With r²SCAN, we obtain for Os2LaB2C (space group I4/mmm) (no spin) a calculated electronic band gap of 0.00 eV.

With r2SCAN+D4, we obtain for GaI3 (space group P2_1/c) a calculated electronic band gap of 2.54 eV.

Calculations on Be5B2F16 (space group C2) with DD-r2SCANH yield a calculated electronic band gap of 14.76 eV.

Calculations on CuYTl2Te3 (space group P6_3/mmc) with r2SCAN+rVV10 yield a calculated electronic band gap of 0.08 eV.

With r2SCANh, we obtain for AuYO2 (space group P6_3/mmc) a calculated electronic band gap of 3.66 eV.

With GGA-PBE, we obtain for K4Fe4O7Cl2 (space group P-3) a calculated electronic band gap of 1.55 eV.

With HSEsol, we obtain for Bi2NaCsO4 (space group C2) a calculated electronic band gap of 2.97 eV.

Calculations on PbSe (space group I4/m) with HSE yield a calculated electronic band gap of 1.59 eV. In experiments on PbSe (cubic, Fm-3m), the band gap is 0.27 eV (300 K).